Calculated properties

r2SCAN gives BaAgGa (P4/nmm, No. 129) a computed energy gap of 0.00 eV.